First-principles data

Formula & Space group & Theory & Result \\
\hline
Sr2AgAu & P21/m & r2SCAN & average QTAIM charge of Sr 1.32 e; average QTAIM charge of Ag -1.12 e; average QTAIM charge of Au -1.52 e \\
Mg2CoWO6 & P21/c & r2SCAN+U & average QTAIM charge of Mg 1.77 e; average QTAIM charge of Co 1.44 e; average QTAIM charge of W 3.20 e; average QTAIM charge of O -1.36 e \\
Ta5Nb7 & Cmmm & r2SCAN & average QTAIM charge of Ta -0.08 e; average QTAIM charge of Nb 0.06 e \\
HfTa5Mo6 & Immm & r2SCAN & average QTAIM charge of Hf 1.13 e; average QTAIM charge of Ta 0.52 e; average QTAIM charge of Mo -0.63 e \\
K2AcRhO5 & Immm & r2SCAN & average QTAIM charge of K 0.83 e; average QTAIM charge of Rh 1.79 e; average QTAIM charge of Ac 2.28 e; average QTAIM charge of O -1.15 e \\
Y4CSe3 & I4/mmm & r2SCAN & average QTAIM charge of Y 1.75 e; average QTAIM charge of C -2.31 e; average QTAIM charge of Se -1.57 e \\
Ni21SnB20 & Pm-3m & r2SCAN & average QTAIM charge of Ni 0.23 e; average QTAIM charge of Sn 0.44 e; average QTAIM charge of B -0.27 e \\
Sr3SnSe4 & Pmm2 & r2SCAN+rVV10 & average QTAIM charge of Sr 1.50 e; average QTAIM charge of Sn 0.90 e; average QTAIM charge of Se -1.35 e \\
La5Ag2Au5 & C2/m & r2SCAN & average QTAIM charge of La 1.53 e; average QTAIM charge of Ag -0.60 e; average QTAIM charge of Au -1.29 e \\
C8H9N3S & P21 & r2SCAN+rVV10 & average QTAIM charge of C 0.15 e; average QTAIM charge of H 0.17 e; average QTAIM charge of N -0.99 e; average QTAIM charge of S 0.21 e \\
La2MgZn3Ga4 & P-4m2 & r2SCAN & average QTAIM charge of La 1.45 e; average QTAIM charge of Mg 1.48 e; average QTAIM charge of Zn -0.39 e; average QTAIM charge of Ga -0.80 e \\
LaYRu4 & R3m & r2SCAN & average QTAIM charge of La 1.27 e; average QTAIM charge of Y 1.63 e; average QTAIM charge of Ru -0.73 e \\
Ba6Rh2P & C2/m & r2SCAN+rVV10 & average QTAIM charge of Ba 0.99 e; average QTAIM charge of Rh -2.00 e; average QTAIM charge of P -1.94 e \\
La2Fe3B5 & C2 & r2SCAN & average QTAIM charge of La 1.42 e; average QTAIM charge of Fe 0.15 e; average QTAIM charge of B -0.66 e \\
Ba3Fe2MoO9 & P-3m1 & r2SCAN+U & average QTAIM charge of Ba 1.59 e; average QTAIM charge of Fe 1.88 e; average QTAIM charge of Mo 2.85 e; average QTAIM charge of O -1.27 e \\
C15H17N3O4 & P-1 & r2SCAN+rVV10 & average QTAIM charge of C 0.43 e; average QTAIM charge of H 0.14 e; average QTAIM charge of O -1.21 e; average QTAIM charge of N -1.34 e \\